formula	space group	functional	shear elastic modulus [GPa]	E [GPa]	Poisson's ratio	mass density [g/cm3]	inverse volume compressibility [GPa]	elastic anisotropy (universal index)
La2MnIr4Ga3	P-4m2	r2SCAN meta-GGA	42.2	115	0.36	11.5	140	0.22
ScTiNb	P4/nmm	r2SCAN meta-GGA	38.0	99.4	0.31	5.06	86.8	0.41
tetragonal Ga1 Sr5 Zn4	P4/mmm, no. 123	r2SCAN meta-GGA	19.4	47.7	0.23	4.36	29.1	0.27
Y3Co8Sn4	P63mc	r2SCAN meta-GGA	48.3	127	0.31	7.86	111	0.14
cubic Ba3 Ir4 Zn4	I-43m, no. 217	r2SCAN meta-GGA	41.3	106	0.28	9.71	82.1	0.13
rhombohedral Ag1 Ni2 O6 Ru1	R3, no. 146	r²SCAN+U	68.2	181	0.32	6.58	170	0.05
monoclinic Al2 Ga1 P3	Cc, no. 9	r2SCAN meta-GGA	53.4	134	0.25	2.93	89.4	0.47
tetragonal Cu2 Ga2 La1	I4/mmm, no. 139	r2SCAN meta-GGA	37.8	99.5	0.32	7.33	90.4	1.6